DFT results

Compound & Symmetry & System & Method & Result \\
\hline
MgSiN2 & P-6m2 & - & r2SCAN+D3(BJ) & density of states within about 0.2 eV of the Fermi energy 0.463 states/eV per atom; average electron speed at the Fermi level 1.979 10⁵ m/s \\
tetragonal ordered GaSb0.5P0.5As & I-4m2 & constrained to the Ga2AlPAs2 lattice & DFT-r2SCAN & density of states within about 0.2 eV of the Fermi energy 0.422 states/eV per atom \\